DFT results

* hydroxylated hexagonal La₂O₃(0001) slab with a surface OH concentration of 10.0 nm⁻², reaction MoO2Cl2 → MoO2Cl* + Cl*, 1.20 nm² cell, gas at 10 Pa: transition-state theory on ωB97M-V//r2SCAN+rVV10 (remark: r2SCAN+rVV10 missed its lab check on sticking probabilities; a higher saddle may lie on the way; an unconfirmed saddle; includes a surface proton's move; other bonds change too; the slab has a lower form; the surface has many forms, and lower ones may exist; with estimated vibrations) Arrhenius activation energy for reaction from the adsorbed state (250 °C) 0.16 eV, log10 of the rate constant from the adsorbed state in s⁻¹ at 250 °C 12.0, lg(rf / s⁻¹) per site, reverse reaction excluded, T = 250 °C 4.2
* bare (100) face of TiN, Mo(CO)6 adsorbed on a full inhibitor layer of butanal (bound by butanal → C4H7O* + ½ H2; 5.6 per nm²), less one molecule per cell,, 1.78 nm² cell, gas at 10 Pa: transition-state theory on optB88-vdW//r2SCAN+rVV10 (remark: not checked against measurements; with estimated vibrations) log10 of the equilibrium fractional coverage by the intact molecule at 250 °C, ignoring reactions -7.0
* amorphous SiO₂ with 4.1 OH/nm², reaction O-H* + Mo(MeCp)(CO)2(NO) → O-Mo(CO)2(NO)* + MeCpH (Mo(MeCp)(CO)2(NO) = dicarbonyl(methylcyclopentadienyl)(nitrosyl)molybdenum) at a full inhibitor layer of (dimethylamino)trimethylsilane (bound by SiMe3(NMe2) + H* → SiC3H9* + C2H7N; 2.8 per nm²), less one molecule per cell,, 1.45 nm² cell, gas at 10 Pa: transition-state theory on optB88-vdW//r2SCAN+rVV10 (remark: not checked against measurements; includes a rearrangement of the surface; one patch of a glass that a learned potential made; the slab has a lower form; with estimated vibrations) Arrhenius activation energy for desorption of the gaseous product at 250 °C 0.83 eV, log10(k_des/s⁻¹) of the gaseous product at 250 °C 9.6
* NH₂/NH-terminated amorphous Si₃N₄ (4.3 NH₂/nm², 4.3 NH/nm²), reaction N-H* + Ru(EtCp)2 → N-Ru(EtCp)* + EtCpH (Ru(EtCp)2 = bis(ethylcyclopentadienyl)ruthenium) at a full inhibitor layer of (3-aminopropyl)triethoxysilane (bound by APTES → SiC9H22NO3* + H*; 1.7 per nm²), less one molecule per cell,, 1.16 nm² cell, gas at 10 Pa: transition-state theory on r2SCAN+rVV10 (remark: not checked against measurements; its edge-sharing tetrahedra may be unusually reactive; one patch of a glass that a learned potential made; the separated products may be too high; the slab has a lower form; with estimated vibrations) Arrhenius activation energy for desorption of the gaseous product at 250 °C 0.95 eV, log10 of the prefactor of desorption of the gaseous product in s⁻¹ at 250 °C 18.4, log10(k_des/s⁻¹) of the gaseous product at 250 °C 9.3